First-principles data

Within r²SCAN-D4//PBE0-D3(BJ), the gas-phase reaction S(OiPr)2 → S(OiPr) + OiPr (remark: not checked against measurements) is found to have a reaction enthalpy for bond cleavage at 298 K of 250.4 kJ/mol.
Within ωB97M-V//PBE0-D3(BJ), the gas-phase reaction Zr(MeCp)I3 → Zr(MeCp)I2 + I (remark: not checked against measurements) is found to have a reaction enthalpy for bond cleavage at 298 K of 296.2 kJ/mol, a reaction Gibbs free energy at 298 K and 1 bar of 252 kJ/mol, a reaction Gibbs free energy at 500 K and 1 bar of 220 kJ/mol and a reaction Gibbs free energy at 700 K and 1 bar of 189 kJ/mol.
Within PBE0-D3(BJ), the gas-phase reaction GeCl3(OiPr) → GeCl2(OiPr) + Cl is found to have a reaction enthalpy for bond cleavage at 298 K of 371.2 kJ/mol and a ΔS of reaction at T = 298 K and p = 1 bar of 147 J/(mol K).
the gas-phase reaction TiCl3(NC4H8) → TiCl3 + NC4H8 (NC4H8: pyrrolidino) was studied in r²SCAN-D4//PBE0-D3(BJ) (remark: not checked against measurements), where its reaction enthalpy for bond cleavage at 298 K equals 305.8 kJ/mol.
Within ωB97M(2)//PBE0-D3(BJ), the gas-phase reaction SiF3I → SiF3 + I is found to have a reaction enthalpy for bond cleavage at 298 K of 329.5 kJ/mol.
Within PBE0-D3(BJ), the gas-phase reaction AuMe(CNMe) → AuMe + CNMe (CNMe: methyl isocyanide) (remark: this method missed its lab check) is found to have a reaction enthalpy for bond cleavage at 298 K of 180.1 kJ/mol and a ΔS of reaction at T = 298 K and p = 1 bar of 141 J/(mol K).
the gas-phase reaction Sb(tBu)Cl2 → SbCl2 + tBu was studied in r²SCAN-D4//PBE0-D3(BJ), where its reaction enthalpy for bond cleavage at 298 K equals 191.8 kJ/mol.
the gas-phase reaction Se(OH)2 → Se(OH) + OH was studied in ωB97M(2)//PBE0-D3(BJ) (remark: not checked against measurements), where its reaction enthalpy for bond cleavage at 298 K equals 292.0 kJ/mol.
the gas-phase reaction GaMe2(SMe) → GaMe2 + SMe was studied in ωB97M(2)//PBE0-D3(BJ) (remark: not checked against measurements), where its reaction enthalpy for bond cleavage at 298 K equals 352.2 kJ/mol.
the gas-phase reaction SiH3(OEt) → SiH2(OEt) + H was studied in ωB97M-V//PBE0-D3(BJ), where its reaction enthalpy for bond cleavage at 298 K equals 389.0 kJ/mol, its reaction Gibbs free energy at 298 K and 1 bar equals 352 kJ/mol, its reaction Gibbs free energy at 500 K and 1 bar equals 327 kJ/mol and its reaction Gibbs free energy at 700 K and 1 bar equals 300 kJ/mol.
Within r²SCAN-D4//PBE0-D3(BJ), the gas-phase reaction Sc(vinyl)3 → Sc(vinyl)2 + vinyl (remark: not checked against measurements) is found to have a reaction enthalpy for bond cleavage at 298 K of 330.1 kJ/mol.
Within ωB97M-V//PBE0-D3(BJ), the gas-phase reaction SiH3(NEtMe) → SiH2(NEtMe) + H is found to have a reaction enthalpy for bond cleavage at 298 K of 374.4 kJ/mol, a reaction Gibbs free energy at 298 K and 1 bar of 340 kJ/mol, a reaction Gibbs free energy at 500 K and 1 bar of 316 kJ/mol and a reaction Gibbs free energy at 700 K and 1 bar of 290 kJ/mol.
Within ωB97M-V//PBE0-D3(BJ), the gas-phase reaction SbCl2(OMe) → SbCl2 + OMe (remark: not checked against measurements) is found to have a reaction enthalpy for bond cleavage at 298 K of 298.0 kJ/mol, a reaction Gibbs free energy at 298 K and 1 bar of 248 kJ/mol, a reaction Gibbs free energy at 500 K and 1 bar of 213 kJ/mol and a reaction Gibbs free energy at 700 K and 1 bar of 179 kJ/mol.
the gas-phase reaction PH2(NH2) → PH2 + NH2 was studied in CCSD(T)//PBE0-D3(BJ) (remark: not checked against measurements), where its reaction enthalpy for bond cleavage at 298 K equals 311.6 kJ/mol.
Within CCSD(T)//PBE0-D3(BJ), the gas-phase reaction InMe2F → InMe2 + F (remark: not checked against measurements) is found to have a reaction enthalpy for bond cleavage at 298 K of 505.7 kJ/mol.
Within CCSD(T)//PBE0-D3(BJ), the gas-phase reaction Ag(iPrCp) → Ag + iPrCp (remark: not checked against measurements) is found to have a reaction enthalpy for bond cleavage at 298 K of 148.5 kJ/mol.